Calculated properties

| Formula | Symmetry | Case | Functional | Result |
|---|---|---|---|---|
| GdSeO3Cl (010) | Pnma | 3.5 Å film | BEEF-vdW | net magnetic moment μ 1.17 Bohr magnetons per atom |
| Ti5Ni3 intermetallic | P4/mmm | (110) face, 8.4 Å film | r²SCAN+rVV10 | surface energy per unit area 2.19 J/m² |